CaNiGe3 (Cmmm) by r2SCAN => average interband ε₂ between 800 and 2500 nm 24
PtGeTe (Pmn21, no. 31) by r2SCAN => CIE L* 77, CIE 1976 a* coordinate 2, yellowness (b*) -3, chroma (C*ab) 3
VRb2Se3 (C2/m, no. 12) by r2SCAN+rVV10 => mean Bader atomic volume of rubidium 29.3 Å³, mean Bader atomic volume of vanadium 11.5 Å³, mean Bader atomic volume of selenium 42.5 Å³
AlMg4Ba2Ge3 (P-4m2, no. 115) by r2SCAN => DOS at EF 0.34 per eV per atom